DFT results

GeSi7 (C2/m) / HSE06@PBE / calculated VBM–CBM gap: 1.12 eV
MoTeSe (R3m, #160), +1% biaxial strain in the (0001) plane / GW (G0W0 from PBE) / calculated VBM–CBM gap: 0.82 eV